Calculated properties

| Compound | Space group | Case | Functional | Mean distance to the nearest neighbour [Å] | Mean distance from the Se site to its first shell of neighbours [Å] |
|---|---|---|---|---|---|
| C₃H₂₀N₄Se₁₀ | Fmm2, no. 42 | lattice fixed to that of C₃H₂₀N₄S₁₀ | HSE06+D3 | 1.340 | 1.714 |